First-principles data

PbGeO4 [Cmmm]; DFT (LDA) (remark: doubtful: it includes the strain energy of another functional's geometry); enthalpy of formation: -1.48 eV/atom
B1 germanium carbide; rev-vdW-DF2; V/N: 10.5 Å3/atom
Ti2W3 [C2/m, no. 12]; MACE-MPA-0 (machine-learned potential); frequency of the lowest Γ-point optical mode (negative values denote imaginary frequencies): 111.3 cm^-1
Pb2Se6SnTi [Pmm2, no. 25]; DFT-PBEsol; electronic density of states near the Fermi level (within about 0.2 eV): 0.149 states/eV per atom
Ag3Sn2Zr3 [P4mm, no. 99]; DFT (LDA); V/N: 19.3 Å3/atom
L12 FeNi3, +1.5% uniaxial strain along [001]; optB88-vdW; electronic density of states at the Fermi level N(E_F): 0.796 states/eV per atom; mean Fermi speed: 2.942 10⁵ m/s; degree of spin polarisation around E_F: -62.43 %; highest spin magnetic moment among all atomic sites: 2.844 μ_B; E_strain: 1.341 meV atom⁻¹; uniaxial stress (tension positive): 2.590 GPa; vs experiment: unstrained Fe0.25Ni0.75 (Pm-3m): ordered moment 3.1 μB (single crystal, for Fe, 300 K, atomically ordered, neutron scattering)
MgNi3Si [Pm-3m, no. 221]; SevenNet-l3i5 (machine-learned potential) (remark: without LO-TO splitting); ω_max(Γ): 649 cm^-1
Cu2ClI [P3m1]; PET-MAD-S 1.6 (machine-learned potential); isotropic shear modulus μ (Hill approximation): 13.41 GPa; E_Hill: 36.88 GPa; elastic tensor component C11: 68.91 GPa; elastic tensor component C12: 41.17 GPa; elastic tensor component C13: 34.90 GPa; elastic tensor component C33: 83.23 GPa
Na3V2SbO6 [C2/m]; PBE+U; magnetization M: 0.00 μB/atom
defect chalcopyrite mercury indium selenide, +0.75% biaxial strain in the (001) plane; DFT-PBE; average electron effective mass: 0.09 m_e
N8Si3Zr3 [R-3m, no. 166]; DFT-PBEsol; a: 5.880 Å; lattice constant c: 15.20 Å; theoretical density: 5.144 g cm⁻³; mean NN distance: 1.970 Å; minimum distance from Zr to its nearest neighbors: 2.017 Å; first-shell Zr bond distance (max.): 2.188 Å
ordered Zr0.125Ti0.875Si [Pmmm, no. 47]; DFT-PBEsol; electronic density of states near the Fermi level (within about 0.4 eV): 0.591 states/eV per atom
As4TaW [Cmmm, no. 65]; DFT-PBE; electronic density of states near the Fermi level (within about 0.2 eV): 0.491 states/eV per atom
Cl2P2TiW [P-6m2, no. 187]; rev-vdW-DF2; V/N: 17.3 Å3/atom
GeN8Si4Zr [Pm, no. 6]; DFT (LDA); average electron effective mass: 0.78 m_e
MgO2 [Pa-3], +1% biaxial strain in the (110) plane, other dimensions held; PET-MAD-S 1.6 (machine-learned potential); E_strain: 1.842 meV atom⁻¹; average of the two in-plane principal stresses (tension taken as positive): 3.076 GPa
Li2NbO6Ta [R-3, no. 148]; DFT (LDA) (remark: doubtful: it includes the strain energy of another functional's geometry); enthalpy of formation: -2.94 eV/atom
europium hexaboride (EuB6) [Pm-3m, no. 221]; revPBE (remark: doubtful); electronic density of states near the Fermi level (within about 0.2 eV): 0.332 states/eV per atom; degree of spin polarisation around E_F: 85.10 %
diantimony tritelluride (Sb2Te3) [Pnma, no. 62], +2% biaxial strain in the (100) plane; DFT (LDA); E_strain: 4.682 meV atom⁻¹; average of the two in-plane principal stresses (tension taken as positive): 1.150 GPa
Li2O6TaV [R3, no. 146]; PET-OMat-S (machine-learned potential); V/N: 10.3 Å3/atom
Mo3S4Se4W [P3m1, no. 156], +1% biaxial strain in the (0001) plane; PBE+D3(BJ); average electron effective mass: 0.60 m_e
CaTiSiO5 [C2/c], +4.5% biaxial strain in the (100) plane, other dimensions held; DFT-PBEsol; E_strain: 46.42 meV atom⁻¹; average of the two in-plane principal stresses (tension taken as positive): 13.30 GPa
wurtzite AlAs [P63mc], -1.2% uniaxial strain along [11-20]; r2SCAN+D4; computed VBM–CBM gap: 2.02 eV; vs experiment: unstrained AlAs (F-43m): band gap 2.17 eV (indirect, approximate)
CLi4SrTe [R3m, no. 160], at 6 GPa; r2SCANh; computed lowest direct bandgap: 1.329 eV
AgRu2Ti [Fm-3m, no. 225]; rSCAN; electronic density of states near the Fermi level (within about 0.2 eV): 1.030 states/eV per atom; mean Fermi speed: 3.073 10⁵ m/s
Mn2RhCoGe2 [P-6m2]; DFT (r2SCAN); electronic density of states near the Fermi level (within about 0.2 eV): 0.527 states/eV per atom; degree of spin polarisation around E_F: -19.52 %; highest spin magnetic moment among all atomic sites: 3.505 μ_B
Ag2F7InV [Imma, no. 74]; PBE+U; V/N: 15.6 Å3/atom
Ge8S3Se5 [C2/m], at 1.5 GPa; TPSS; computed VBM–CBM gap: 0.00 eV
N5Sc4Y [I4/mmm, no. 139]; DFT (LDA); electronic density of states near the Fermi level (within about 0.2 eV): 0.028 states/eV per atom
AlGaN3Sc [I4mm, no. 107], +3% uniaxial strain along [110]; DFT-PBE; directionally averaged hole effective mass (harmonic mean): 0.335 m_e; E_strain: 6.192 meV atom⁻¹; uniaxial stress (tension positive): 6.403 GPa
HfSe8Ti2Zr [P2/m, no. 10]; SCAN (remark: doubtful: it includes the strain energy of another functional's geometry); enthalpy of formation: -1.37 eV/atom
AlBaHSi [P3m1, no. 156]; rVV10; computed VBM–CBM gap: 0.78 eV